First-principles data

compound & system & functional & remark & oxygen K-shell absorption cross-section σ at the spectrum's only peak [Mb] \\
\hline
amorphous InGaZnO$_{4}$ (a-InGaZnO$_{4}$) & O atom (of a hydroxyl; neighbours Zn at 1.91 Å (which has 4 O), Ga at 2.13 Å (5 O), In at 2.31 Å (6 O); H at 0.979 Å; 0.98 Å from the defect) at interstitial H (charge +1; as a hydroxyl; nearest metals Zn at 2.2 Å, In at 2.5 Å, In at 2.6 Å, Ga at 2.6 Å and In at 2.7 Å), smeared by 1 eV, energy axis anchored to the peak position measured for ZnO & LAK with a full core hole on r²SCAN geometries & not checked against measurements; a learned potential made the glass & 1.56 \\